| compound | space group | case | theory | remark | result |
|---|---|---|---|---|---|
| tetragonal NbAs | I41md, #109 | substrate-free layer, 1.13 nm thick, parallel to the (112) plane, 10 atomic planes, asymmetric terminations, Nb-terminated upper surface with an ordered array of 3.2 Cl adatoms per nm², 300 K, current parallel to [1-10] | r2SCAN meta-GGA | not checked against measurements; magnetic here, unlike the bulk, perhaps spuriously; functionals differ widely on its moments; very sensitive to the Fermi level | ballistic-limit G/W (chemical potential shift Δμ = -0.2 eV) 1.71 G₀/nm; ballistic-limit G/W (chemical potential shift Δμ = -0.1 eV) 0.981 G₀/nm; ballistic-limit G/W (chemical potential shift Δμ = +0.1 eV) 1.65 G₀/nm; ballistic-limit G/W (chemical potential shift Δμ = +0.2 eV) 2.91 G₀/nm |
| Ta2Si | I4/mcm | free-standing 0.41 nm thick (100) film, 4 atomic layers, both faces Si-terminated, 300 K, current along [001] | RPBE on rescaled r2SCAN geometries | not checked against measurements | ballistic conductance normalised to width 4.56 G₀/nm; specific ballistic conductance Gb/A 0.852 ×10¹⁵ S/m²; (G_bal/A)/(G_bal/A)_bulk 1.72; ratio of electrical conductivity to that of the bulk for a common constant relaxation time 1.91 |
| ZrSi2 | Cmcm | free-standing 3.96 nm thick (010) film, 26 atomic layers, both faces Si-terminated and cut 2.14 Å above the next Zr layer, 300 K, current along [100] | PBEsol on rescaled r2SCAN geometries | not checked against measurements | ballistic-limit G/W (chemical potential shift Δμ = -0.2 eV) 17.2 G₀/nm; ballistic-limit G/W (chemical potential shift Δμ = -0.1 eV) 16.9 G₀/nm; ballistic-limit G/W (chemical potential shift Δμ = +0.1 eV) 18.0 G₀/nm; ballistic-limit G/W (chemical potential shift Δμ = +0.2 eV) 19.7 G₀/nm |
| hexagonal TaN | P-6m2, #187 | substrate-free layer, 1.3 nm thick, parallel to the (0001) plane, thickness 9 atomic layers, two Ta-terminated surfaces, plus an ordered top-side H adlayer, areal density 6.7 at./nm², T = 300 K, I ∥ [1-100] | r2SCAN meta-GGA | not checked against measurements; a slightly lower magnetic state may exist | ballistic-limit G/W (chemical potential shift Δμ = -0.2 eV) 6.97 G₀/nm; ballistic-limit G/W (chemical potential shift Δμ = -0.1 eV) 5.98 G₀/nm; ballistic-limit G/W (chemical potential shift Δμ = +0.1 eV) 4.23 G₀/nm; ballistic-limit G/W (chemical potential shift Δμ = +0.2 eV) 4.05 G₀/nm |
| hexagonal MoP | P-6m2, #187 | substrate-free layer, 0.65 nm thick, parallel to the (11-20) plane, slab of 4 atomic layers, ordered H adlayer (5.6 atoms/nm²) on the top surface, 300 K, transport along [0001] | PBEsol on rescaled r2SCAN geometries | not checked against measurements; functionals differ widely on its moments | ballistic-limit G/W (chemical potential shift Δμ = -0.2 eV) 5.61 G₀/nm; ballistic-limit G/W (chemical potential shift Δμ = -0.1 eV) 5.97 G₀/nm; ballistic-limit G/W (chemical potential shift Δμ = +0.1 eV) 4.65 G₀/nm; ballistic-limit G/W (chemical potential shift Δμ = +0.2 eV) 5.79 G₀/nm |
| cubic Nb3Al | Pm-3n, #223 | substrate-free layer, 0.72 nm thick, parallel to the (100) plane, thickness: 5 atomic layers, termination: Al/Nb on each face, T = 300 K, J ∥ more conductive in-plane <100> axis | r2SCAN meta-GGA | not checked against measurements; magnetic here, unlike the bulk, perhaps spuriously; functionals differ widely on its moments | ballistic-limit G/W (chemical potential shift Δμ = -0.2 eV) 6.95 G₀/nm; ballistic-limit G/W (chemical potential shift Δμ = -0.1 eV) 6.87 G₀/nm; ballistic-limit G/W (chemical potential shift Δμ = +0.1 eV) 3.65 G₀/nm; ballistic-limit G/W (chemical potential shift Δμ = +0.2 eV) 3.07 G₀/nm |
| PtAl2 | Fm-3m | free-standing 0.21 nm thick (110) film, 1 atomic layer, 300 K, current along [1-10] | PBEsol + non-self-consistent spin-orbit coupling on rescaled r2SCAN geometries | not checked against measurements | ballistic conductance normalised to width 3.06 G₀/nm; specific ballistic conductance Gb/A 1.14 ×10¹⁵ S/m²; (G_bal/A)/(G_bal/A)_bulk 1.33; ratio of electrical conductivity to that of the bulk for a common constant relaxation time 1.28 |
| hexagonal Al3Ir | P63/mmc, #194 | substrate-free layer, 0.39 nm thick, parallel to the (0001) plane, conduction along [11-20] at 300 K, slab of 3 atomic layers cleaved to leave Al 1.32 Å above the underlying Al/Ir plane on each face | PBEsol + non-self-consistent spin-orbit coupling on rescaled r2SCAN geometries | not checked against measurements; run without spin, though it may be magnetic | ballistic-limit G/W (chemical potential shift Δμ = -0.2 eV) 2.31 G₀/nm; ballistic-limit G/W (chemical potential shift Δμ = -0.1 eV) 2.49 G₀/nm; ballistic-limit G/W (chemical potential shift Δμ = +0.1 eV) 4.38 G₀/nm; ballistic-limit G/W (chemical potential shift Δμ = +0.2 eV) 4.11 G₀/nm |